Computed values

| crystal | space group | system | theory | result |
|---|---|---|---|---|
| Pt2MnSc | Fm-3m | - | r2SCAN | average volume per atom 16.4 Å³/atom |
| Pt3LaAs | P4/nmm | - | r²SCAN+rVV10 | average volume per atom 19.1 Å³/atom |
| Sn3Y5 (10-12) | P6_3/mcm | - | r2SCAN | surface energy 1.05 J/m2 |
| CaCrTeO6 | P-31c | (10-12) surface | r²SCAN+rVV10 | semilocal electron affinity χ = E_vac − EC 5.56 eV; ionization energy (IE) calculated with a semilocal XC functional 6.41 eV |